Computed values

At the LDA level, an antiparallel bilayer of CaI2 in AbC CbA stacking (sites lettered from the bottom, anions in capitals) (remark: not checked against measurements) shows an energy relative to AbC AcB stacking of 60.48 meV per unit cell and an interlayer spacing between the facing atomic planes of 4.048 Å.

According to r²SCAN+rVV10, double-layer CdBr2 with a 180° interlayer rotation and atomic planes stacked AbC CbA from bottom to top (bottom-up stacking notation, uppercase anions) (remark: not checked against measurements) has an energy relative to AbC AcB stacking of 62.08 meV per unit cell and an interlayer spacing between the facing atomic planes of 3.860 Å.

According to HSE06-D3(BJ) on r²SCAN+rVV10 geometries, CdI2-type ZnCl2 on HfS2 in antiparallel AbC BaC stacking (stacking written from the bottom layer up, anion sites capitalized, lattice mismatch fully accommodated by strain) (remark: not checked against measurements; sensitive to the layer spacing, which this method didn't relax) has an energy relative to AbC AcB stacking of 8.60 meV per unit cell.

According to LDA, an antiparallel bilayer of CdI2-type ZnCl2 midway between AbC AcB and AbC BaC stacking (bottom-up stacking notation, uppercase anions) (remark: not checked against measurements) has an energy relative to AbC AcB stacking of 8.45 meV per unit cell and an interlayer spacing between the facing atomic planes of 3.079 Å.

According to rev-vdW-DF2, a SnSe2-supported ZrSSe layer (S-Zr-Se bottom to top) in AbC CbA registry (stacking written from the bottom layer up, anion sites capitalized, lattice mismatch fully accommodated by strain) (remark: not checked against measurements; sensitive to the choice of valence shells) has an energy relative to AbC AcB stacking of 61.54 meV per unit cell and an interlayer spacing between the facing atomic planes of 3.577 Å.

According to r²SCAN+rVV10, a bilayer of SnSSe (S-Sn-Se from the bottom) on PtSe2 with its upper layer shifted 5/6 of the cell's long diagonal from AbC CbA stacking (sites lettered from the bottom, anions in capitals, strained to a common lattice, AbC AcB is at 1/3) (remark: not checked against measurements) has an energy relative to AbC AcB stacking of 45.09 meV per unit cell, an interlayer spacing between the facing atomic planes of 3.473 Å and an electrostatic potential step (vacuum above minus below) of 324.5 mV.